Computed values

Crystal & Space group & Theory & Result \\
\hline
C8H4ClN2OTl & P21/c & r2SCAN+rVV10 & ratio of bulk modulus to shear modulus 2.27; P-wave velocity V$_P$ 2.71 km s⁻¹; transverse acoustic velocity 1.43 km s⁻¹; average sound velocity 1.60 km s⁻¹; θ$_{Debye}$ 206 K; κ$_L$,min 0.58 W/m-K \\
Sc6TeSe5 & C2/m & r2SCAN & 4p-projected electron count per Se site in the occupied bands 4.7; mean energy of the filled selenium 4p states measured from the Fermi level -5.29 eV \\
C12H13N3O6 & P21 & r2SCAN+rVV10 & conduction-band effective mass 15.00 mₑ \\
C$_{13}$H$_{12}$ClNO & No. 2 & r2SCAN+rVV10 shifted to the HSE06 gap & n(589 nm, E nearly ⊥ ac) 1.66; RI at 589 nm (vibration direction 13° from a) 1.81; refractive index (589 nm, 13° from c) 2.01 \\
Mn$_3$PtTi$_4$ & No. 47 & r2SCAN & abs. cross section per particle volume (small sphere in water, 400–700 nm) 9.9 μm²/μm³; abs. cross section per particle volume (small sphere in water, 700–1350 nm) 4.0 μm²/μm³ \\
RhPtZn6 & Fmmm & r2SCAN & Bader partial charge averaged over Rh sites -0.58 e; Bader partial charge averaged over Pt sites -0.95 e; Bader partial charge averaged over Zn sites 0.26 e \\
CsCuF$_3$ & No. 140 & HSE06 & calculated smallest direct gap 4.91 eV \\
BaGaLaO$_4$ & No. 11 & r2SCAN shifted to the HSE06 gap & photon energy at which the direct absorption coefficient reaches 1 μm⁻¹ 5.24 eV; calculated onset–gap separation (E$_{onset}$ − E$_{gap}$) 0.05 eV; photon energy at which the direct absorption coefficient reaches 10 μm⁻¹ 6.09 eV; α$_{dir}$(589 nm) 0.00 per μm; maximum theoretical PV efficiency for a 0.5-micrometer-thick absorber (direct absorption only) 0.0 % \\
Sm(IO3)3 & P21/c & r2SCAN & stiffness matrix element C$_{46}$ -0.2 GPa \\
Sr5Al6 & P-6m2 & r2SCAN & stiffness matrix element C$_{11}$ 70.1 GPa; stiffness matrix element C$_{12}$ 18.6 GPa; stiffness matrix element C$_{13}$ 19.7 GPa; stiffness matrix element C$_{33}$ 72.8 GPa; stiffness matrix element C$_{44}$ 17.5 GPa \\
Cs$_3$F$_5$OV & No. 107 & r2SCAN+U shifted to the HSE06 gap & refractive index at 589 nm (E ⊥ c) 1.54; n$_c$(589 nm) 1.66 \\
La$_2$Pt$_2$Te & No. 127 & r2SCAN+rVV10 & wavelength of the dip in reflectivity 490 nm; reflectance at the dip 43 % \\
Cl$_5$Cs$_2$FV & No. 107 & r2SCAN+U+rVV10 & calculated smallest direct gap 1.37 eV \\
K3Sr2UO6 & C2/m & r2SCAN+U & effective electron mass at 9° to the ab-plane normal 3.7 mₑ; electron m* at 9° relative to the a axis 4.6 mₑ; electron effective mass m$_e$* along the b direction 5.4 mₑ \\
Sc3Ni7Ga2 & R-3m & r2SCAN & real part of the dielectric function at 633 nm -7.3; ε$_2$ at 633 nm 16 \\
MnPt3 & I4/mmm & r2SCAN & DOS at E$_F$ with SOC 1.01 per eV per atom; cohesion energy calculated with SO coupling 5.09 eV atom⁻¹ \\
CuO$_6$PdTe & No. 15 & r2SCAN & d ln μ/d ln V of the magnetic moment μ 0.05; bulk modulus under hydrostatic loading 104 GPa \\
Zr12AgZn3 & P4/mmm & r2SCAN & D(E$_F$) 0.83 per eV per atom \\
Al$_2$B$_6$Fe$_{21}$ & No. 225 & r2SCAN & Al atomic magnetic moment μ(Al) -0.12 Bohr magnetons; B atomic magnetic moment μ(B) -0.20 Bohr magnetons \\
Al$_4$Ca$_2$GePt$_3$ & No. 115 & r2SCAN & principal EFG component V$_{zz}$ at the Ca site 1.58 ×10²¹ V/m²; η of the EFG at Ca 0.54; Ca quadrupolar coupling magnitude 1.56 MHz; frequency of the uppermost Ca NQR line 0.324 MHz; principal EFG component V$_{zz}$ at the Ge site -12.6 ×10²¹ V/m²; η of the EFG at Ge 0.00 \\
AlF$_6$Mg & No. 225 & r2SCAN & cell volume per atom 13.2 A^3/atom \\
Cl$_6$CsCuPu & No. 5 & r2SCAN+U+rVV10 & net magnetization 0.17 T \\
Al$_2$Au$_3$Ti & No. 194 & r2SCAN & magnetic moment 0.00 μB/atom \\
Ag$_3$Ni$_3$O$_8$Pt & No. 12 & r2SCAN+U & 2p-projected electron count per O site in the occupied bands 5.0; mean energy of the filled oxygen 2p states measured from the Fermi level -3.92 eV \\
Na$_3$PaTe$_6$U$_2$ & No. 12 & r2SCAN+rVV10 & DOS at E$_F$ with SOC 0.34 per eV per atom \\
Ba$_2$Ge$_3$Pt & No. 69 & r2SCAN & plasma energy 2.63 eV; RMS Fermi velocity 3.82 ×10⁵ m/s; ρ$_{0λ}$ product 30.9 ×10⁻¹⁶ Ω m²; lowest free-carrier plasma energy 1.45 eV; maximum Drude plasma frequency 3.06 eV; electrical resistivity times electron mean free path (ρ·λ) for transport along the best axis 23.5 ×10⁻¹⁶ Ω m² \\
InPt$_6$Y$_{12}$ & No. 204 & r2SCAN & calculated E$_{gap}$ with SO coupling 0.00 eV \\
Au$_4$Ba$_3$Zn$_7$ & No. 12 & r2SCAN & formation energy from the elements -0.43 eV atom⁻¹ \\
HgZnPdF6 & P-31c & r2SCAN shifted to the HSE06 gap & photon energy at which the direct absorption coefficient reaches 1 μm⁻¹ 3.71 eV; calculated onset–gap separation (E$_{onset}$ − E$_{gap}$) 0.54 eV; photon energy at which the direct absorption coefficient reaches 10 μm⁻¹ 4.88 eV; α$_{dir}$(589 nm) 0.00 per μm; maximum theoretical PV efficiency for a 0.5-micrometer-thick absorber (direct absorption only) 0.8 % \\
Ag$_2$F$_6$HgTl$_2$ & No. 12 & r2SCAN & electron effective mass m$_n$* (density of states) 1.0 mₑ; CB effective density of states at 300 K 2.6e+19 cm⁻³; energy difference between the first and second conduction bands 1.14 eV; hole effective mass m$_p$* 2.0 mₑ; valence-band density-of-states effective mass 4.8 mₑ; hole effective density of states (Nv) at 300 K 2.6e+20 cm⁻³ \\
Mg$_4$Si$_2$Sr & No. 136 & r2SCAN & real part of the dielectric function at 633 nm 4.4; ε$_2$ at 633 nm 25 \\
Y3Fe2Ga9 & Immm & r2SCAN & average Bader volume of Y 15.8 Å³; average Bader volume of Fe 14.8 Å³; average Bader volume of Ga 18.8 Å³ \\